DFT results

| Crystal | Space group | System | Functional | Remark | Result |
|---|---|---|---|---|---|
| Fe2PtNi | I4/mmm | (100) surface, 3.6 Å film | r2SCAN meta-GGA | - | mean distance to the nearest neighbour 2.502 Å; distance between the film's outermost nuclei 2.166 Å; shortest distance between two atoms 2.501 Å |
| monoclinic S6Sn5 (010) surface | C2/m, no. 12 | 11.2 Å film | HSE06 hybrid DFT | - | mean distance to the nearest neighbour 2.557 Å; distance between the film's outermost nuclei 9.487 Å; shortest distance between two atoms 2.414 Å |
| monoclinic ordered In0.6Ga0.4As0.8Sb0.2 (010) surface | Cm, no. 8 | 6.4 Å film | HSE06 hybrid DFT | - | mean distance to the nearest neighbour 2.532 Å; distance between the film's outermost nuclei 4.927 Å; shortest distance between two atoms 2.423 Å |
| monoclinic ordered Hf0.6Zr0.4S1.6Te0.4 | Cm, no. 8 | 2D sheet, 1 layer | HSE06+D3 | - | mean distance to the nearest neighbour 2.574 Å; height between the outermost atoms 4.028 Å; lattice constant a 3.709 Å; lattice constant b 31.93 Å |
| Zr4CuGa | P4/mcc | (101) surface, 6.1 Å film | r2SCAN meta-GGA | - | mean distance to the nearest neighbour 2.721 Å; distance between the film's outermost nuclei 4.604 Å; shortest distance between two atoms 2.586 Å |
| Ti5Mn4Co | P4/mmm | (110) surface, 6.2 Å film | r2SCAN meta-GGA | doubtful | mean distance to the nearest neighbour 2.559 Å; distance between the film's outermost nuclei 4.568 Å; shortest distance between two atoms 2.411 Å |
| triclinic ordered ReSe0.5Te1.5 | P-1, no. 2 | 2D sheet, 1 layer | HSE06+D3 | - | mean distance to the nearest neighbour 2.555 Å; height between the outermost atoms 3.711 Å; lattice constant a 6.877 Å; lattice constant b 7.042 Å |
| triclinic AsSSi | P-1, no. 2 | 2D sheet, 1 layer | HSE06+D3 | - | mean distance to the nearest neighbour 2.227 Å; height between the outermost atoms 2.788 Å; lattice constant a 4.392 Å; lattice constant b 5.845 Å |